PBEsol run on BaMnAl3 (Pm-3m, no. 221), neutral Ba_Al defect, 40 atoms per supercell, pure elements as reference (remark: doubtful) finished: defect formation energy = 2.1 eV
PBEsol run on Pd7Au6Sn3 (P4/mmm, no. 123), neutral V_Sn defect (next to 4 Au and 8 Pd), 32 atoms per supercell, pure elements as reference finished: defect formation energy = 2.2 eV
WC run on Sr2ScTiO6 (C2/m, no. 12), neutral O_i defect, 30 atoms per supercell, pure elements as reference (remark: doubtful: it includes the strain energy of another functional's geometry) finished: defect formation energy = 0.4 eV
HSE06 run on SnSi6 (Cm, no. 8), neutral Si_Sn defect (site 1 of 2), in the tin-rich limit, using a cell of 42 atoms (remark: doubtful: it includes the strain energy of another functional's geometry) finished: defect formation energy = -0.9 eV
PBEsol run on Zr4PdAu (P4/mmm, no. 123), neutral Au_Pd defect, 24 atoms per supercell, pure elements as reference finished: defect formation energy = 0.2 eV
LDA run on Ba2ScBiO6 (R-3), neutral Ba vacancy, 30-atom cell, from the pure elements (remark: doubtful: it includes the strain energy of another functional's geometry) finished: defect formation energy = 10.3 eV
PBEsol run on Mg3Pt12Ag (P4/mmm, no. 123), neutral Mg_Pt defect (site 3 of 5), 32 atoms per supercell, pure elements as reference finished: defect formation energy = -0.7 eV
r2SCAN+rVV10 run on Ta2Mo2Se5Te3 (P3m1, no. 156), neutral Ta_Mo defect (next to 6 Se), 36 atoms per supercell, pure elements as reference finished: defect formation energy = -0.8 eV
SevenNet-0 (machine-learned potential) run on Ta13Nb3 (Amm2, no. 38), neutral V_Ta defect (site 3 of 7), in the tantalum-rich limit, using a cell of 32 atoms finished: defect formation energy = 2.7 eV
mBEEF run on MgHfCuZn (F-43m, no. 216), neutral V_Mg defect, 32 atoms per supercell, pure elements as reference (remark: doubtful: it includes the strain energy of another functional's geometry) finished: defect formation energy = 2.4 eV
LDA run on Ti5VC3N3 (Pm), neutral Ti vacancy (next to 1 C and 5 N), 24-atom cell, from the pure elements (remark: doubtful: it includes the strain energy of another functional's geometry) finished: defect formation energy = 5.5 eV
HSE06 run on WMoSiGe3 (Cm, no. 8), neutral V_W defect, 36 atoms per supercell, pure elements as reference (remark: doubtful: it includes the strain energy of another functional's geometry) finished: defect formation energy = 2.2 eV
MS1 run on Ti6ZnGa (P4/mmm, no. 123), neutral V_Ti defect (next to 2 Ga, 8 Ti and 2 Zn), 32 atoms per supercell, pure elements as reference (remark: doubtful: it includes the strain energy of another functional's geometry) finished: defect formation energy = 2.1 eV
r2SCAN+SOC run on Ga7N2P2As3 (P1), neutral N-on-P antisite (site 1 of 2), 28-atom cell, from the pure elements (remark: doubtful: it includes the strain energy of another functional's geometry) finished: defect formation energy = 0.7 eV
PBEsol run on NbTeBr3 (P2/c, no. 13), neutral V_Br defect (site 1 of 3), 40 atoms per supercell, pure elements as reference (remark: doubtful: it includes the strain energy of another functional's geometry) finished: defect formation energy = 2.5 eV
rVV10 run on In5Ga3Se7S (P1), neutral Se interstitial, 32-atom cell, from the pure elements finished: defect formation energy = 1.8 eV